compound & functional & remark & log10 of the high-pressure-limit rate constant in s⁻¹ at 200 °C & log10 of the high-pressure-limit rate constant in s⁻¹ at 300 °C & log10 of the high-pressure-limit rate constant in s⁻¹ at 400 °C \\
\hline
gas-phase reaction BCl2(NEt2) → BCl2(NHEt) + C2H4 & transition-state theory on PBE0-D3(BJ) & not checked against measurements & -23.1 & -16.6 & -11.9 \\
the gas-phase reaction AlH2(OH) → AlH + H2O & transition-state theory on ωB97M(2)//PBE0-D3(BJ) & not checked against measurements & -21.2 & -15.1 & -10.8 \\
the gas-phase reaction Si(vinyl)Cl3 → SiHCl3 + C2H2 & transition-state theory on r2SCAN-D4//PBE0-D3(BJ) & not checked against measurements & -27.5 & -20.4 & -15.3 \\
the gas-phase reaction Ti(NMe2)3(O2CH) → TiH(NMe2)3 + CO2 & transition-state theory on ωB97M(2)//PBE0-D3(BJ) & not checked against measurements & -6.4 & -2.9 & -0.5 \\
the gas-phase reaction Ga(OtBu)3 → Ga(OH)(OtBu)2 + Me2C=CH2 & transition-state theory on CCSD(T)//PBE0-D3(BJ) & not checked against measurements & -13.2 & -8.4 & -4.9 \\
gas-phase reaction SiH3(NMe2) → SiH4 + MeN=CH2 & transition-state theory on ωB97M-V//PBE0-D3(BJ) & not checked against measurements & -23.3 & -16.9 & -12.4 \\
the gas-phase reaction RuHBr2 → RuBr + HBr & transition-state theory on ωB97M-V//PBE0-D3(BJ) & not checked against measurements; the saddle lies below the separated products; unsure, as CCSD(T) disagrees; spin-orbit coupling is treated only roughly & -4.3 & -0.7 & 1.9 \\
gas-phase reaction In(nPr)3 → InH(nPr)2 + propene & transition-state theory on PBE0-D3(BJ) & not checked against measurements & -1.8 & 1.0 & 2.9 \\